DFT results

compound	space group	case	theory	smallest eigenvalue of the plasma frequency tensor [eV]	reflectivity R(λ = 633 nm) [%]	LSPR quality factor −ε′/ε″ (λ = 633 nm)	CIELAB lightness	a* value	CIELAB b*
rhombohedral ScTl2Se2	R-3m	wavelength: 633, thickness: 10	PBE	0.44	43	0.00	72	1	-2